According to rev-vdW-DF2, an ordered monolayer of the phosphonic acid C6H2F5O3P (R-PO(OH)2 → RPO3H* + ½ H2, R = pentafluorophenyl) on bare Cu(100) (2.63 molecules per nm², 1 per cell) (remark: this kind of calculation missed its lab check; such changes were mostly too negative) has a ΔΦ of -0.16 eV.

According to PBEsol on rescaled r2SCAN geometries, the bound B–vacancy pair, with the vacancy on the N site, in AlNTi2 (P6_3/mmc) (B–Ti coordination number 6, E_f(V_N) included, reference states: rhombohedral α-B and elemental N) (remark: not checked against measurements) has an energy of solution ΔE_sol (ZPE not included) of 3.14 eV.

At the transition-state theory on r2SCAN+rVV10 level, a lone Mo adatom on the Sn-alloyed Al(111) surface, with Sn in 25% of top-layer sites (remark: not checked against measurements; a lower route may have been missed; the adatom is metastable, as it's lower once it enters or rearranges the surface; the adatom is partly embedded, or the surface buckles under it; the added element's arrangement is assumed; the prefactor is assumed, and may be tenfold off) shows an adatom-surface atom exchange rate per path at 25 °C of 26000 s⁻¹, an adatom-surface atom exchange rate per path at 100 °C of 1.6e+06 s⁻¹, an adatom-surface atom exchange rate per path at 250 °C of 1.8e+08 s⁻¹ and an adatom-surface atom exchange rate per path at 400 °C of 2.7e+09 s⁻¹.

According to HSE06-D3(BJ)//r2SCAN+rVV10, the reaction Fe* + 2 Cl* + 2 Hhfac(g) → Fe vacancy + Fe(hfac)2(g) + 2 HCl(g) at a top Fe atom (originally bonded to 5 Cl) on (10-14) FeCl2 surface (simulation cell with a 1.50 nm² cross-section parallel to the surface) (remark: r2SCAN+rVV10 missed its lab check on which materials etch; includes a rearrangement of the surface; the vacancy's form may be peculiar to r2SCAN+rVV10) has an overall reaction energy per atom removed of 2.94 eV.

At the harmonic transition-state theory on r2SCAN+rVV10//rev-vdW-DF2 level, NH3(a) → NH2(a) + H(a) on the Mo(321) surface with a preadsorbed fluorine density of 10.8 atoms/nm² (1.11 nm² of surface per periodic cell) (remark: the same calculation in rev-vdW-DF2 missed its lab check on clean surfaces' barriers; any barrier to entering the layer is left out) shows a base-10 logarithm of the reaction probability per incident gas molecule at 300 °C, if not blocked by the layer of -4.5.

At the rev-vdW-DF2 level, the band of the antisymmetric Mo-O stretch of O bonded to Mo (one mode per cell) at the reacting site after the step O-H* + MoO2Cl2 → O-MoO2Cl* + HCl on Si0.5Ge0.5(100) with each dimer bearing OH at its Si end and H at its Ge end, on alternating sides from dimer to dimer along the row (cell covering 1.2 square nanometres) (remark: one random arrangement of the alloy; the product may have lower forms) shows a harm. freq. of 929 cm^-1.

According to rev-vdW-DF2, the band of the scissor of NH2 bonded to two Ru (2 modes per cell) at the reacting site after the step N2H4 → NH2* + NH2* (N2H4 dissociates at its N-N bond) on bare Ru(0001) (1.0 nm² cell) (remark: such values missed their lab check in r2SCAN+rVV10; the product may have lower forms) has a harmonic band position averaged over modes with intensities as weights of 1496 cm^-1.

According to r2SCAN with semicore states, an O atom (bonded to 2 Ga and 1 Zn at 1.83 to 2.05 Å) (the lower in coupling of 2 such) in amorphous Ga-Zn oxide (Ga:Zn = 1:1) (defect-free, quenched sample 5) (remark: such values missed their lab check; a learned potential made the glass) has a NQCC C_Q for ¹⁷O of 5.81 MHz.

At the r2SCAN+rVV10 level, the etch step (*Si)2(*SiI)SiI + NH3(g) → (*Si)2(*SiI)Si(NH2) + HI(g) (NH3 replacing I) on (2×1)-reconstructed Si(100) surface with each dimer atom capped by a single I (computational cell spanning 1.18 nm² in the surface plane) (remark: this method missed its lab check on barriers; a higher saddle may lie on the way; includes the strain of a crowded layer) shows an intrinsic activation barrier (referenced to the adsorbed reactants) of 0.65 eV, a barrier height relative to the separated reactants of 0.51 eV and an energy barrier for the reverse reaction, starting from an intermediate of 0.81 eV.

At the rev-vdW-DF2 level, the TS for inward diffusion of F at Si-terminated PtSi(011) (b < a < c, 1.3×10¹⁴ F atoms/cm², connecting the best site in the top 2.37 Å with the best site 2.37 to 4.73 Å down) shows a maximal displacement magnitude among host atoms of 0.71 Å and a host deformation energy of 2.78 eV.

According to rev-vdW-DF2, the Al(iPr-amd)(CH3)2 fragment adsorbed on Al-terminated NiAl(100) (iPr-amd: N,N'-diisopropylacetamidinate) (remark: some starts fell apart, so it may be short-lived) has a r(Al–N) within the adsorbate of 2.04 Å.

According to LDA + Kubo-Greenwood on PBEsol geometries, amorphous Ti60B15N25 (melt-quenched, atoms at rest) (remark: the same calculation in r2SCAN missed its lab check on glasses; some light atoms bonded to each other; a learned potential made the glass) has a residual (temperature-independent) part of the resistivity of 213 μΩ·cm.

At the r2SCAN ΔSCF on r2SCAN+rVV10 geometries level, a C atom (in a molecule with no bond to the surface; bonded to 2 H and 2 C; one of 2 alike) of intact adsorbed BuNH2 on α-cristobalite SiO2(101) with 4.9 single silanols per nm² (coverage 0.61 per nm²) (remark: not checked against measurements) shows a core-level C 1s binding-energy shift (relative to C bonded to 2 H and 2 C in gaseous BuNH2, a mean over 2 such atoms) of -0.26 eV, an initial-state part of the C 1s shift (relative to C bonded to 2 H and 2 C in gaseous BuNH2, a mean over 2 such atoms) of 0.37 eV and a final-state (screening) part of the C 1s shift (relative to C bonded to 2 H and 2 C in gaseous BuNH2, a mean over 2 such atoms) of -0.63 eV.

According to r2SCAN-D4//ωB97X-D3(BJ), the protolytic elimination of HCl from NbCl5 + CH3CH2OH to form Nb(CH3CH2O)Cl4 in the gas phase (remark: the same calculation in ωB97M-V missed its lab check on activation energies) has an activation enthalpy at 298 K relative to the separated reactants on the singlet surface of -20.4 kJ/mol.

At the r2SCAN+rVV10 level, an O atom (in C3H7AlO; bonded to C and Al, and to Ga of the surface) of the adsorbed product of the step O-H* + O-AlMe(OiPr)* → (O)2Al(OiPr)* + CH4 (earlier: AlMe2(OiPr) monomer binds at O-H and loses Me as CH4) on amorphous InGaZnO4 surface at a coverage of 6.9 OH per nm² (0.86 nm⁻² coverage) (remark: one small patch, and a learned potential made the glass; the surface is metastable, as it has a lower form; the product may have lower forms) shows an O-C bond distance of 1.45 Å, an O-Al bond distance of 1.81 Å, an O–Ga(surf) bond length of 2.00 Å and a vertical distance above the highest heavy atom of the adsorbate-free surface of 0.6 Å.

At the HSE06 level, As on Ga's site next to a vacancy of Ga in zinc-blende GaAs (F-43m) (charge 0, spin 1/2, about C1 symmetry, nucleus: As with 3 Ga at 2.43 to 2.46 Å, with the most spin) (remark: probably depends on the cell's size) shows a Voronoi spin population of the atom of 0.482 electrons, a Ns↑ − Ns↓ in the atom's PAW sphere of 0.021 electrons, a p-orbital spin population in the atom's PAW sphere of 0.242 electrons and a d-projected spin magnetization within the atom's PAW sphere of -0.001 electrons.